Computed values

According to DFT (PBEsol), the band of the skeletal bend at N bonded to two C and Si (mixed with the motion of the slab's own bonds; the higher in wavenumber of 2 such; one mode per cell) at the reacting site after the step Hf(NEtMe)4 → Hf(NEtMe)3* + NEtMe* on clean p(2×2)-reconstructed Si(100) surface with asymmetric dimers (1.2 nm² supercell) (remark: not checked against measurements; the product may have lower forms; less sure, as it couples to atoms that were held) has an out-of-plane IR intensity per cell of 0.4 km/mol.

According to rev-vdW-DF2, the band of the symmetric C-H stretch of CH2 bonded to C and Si (mixed with the symmetric C-H stretch of CH2 bonded to two C; one mode per cell) at the reacting site after the step O-H* + Si(nPr)Cl3 → O-Si(nPr)Cl2* + HCl on OH-terminated amorphous SiO2 (4.1 OH nm⁻²) (1.5 nm² supercell) (remark: not checked against measurements; one small patch, and a learned potential made the glass; the product may have lower forms) has an out-of-plane IR intensity per cell of 0.2 km/mol.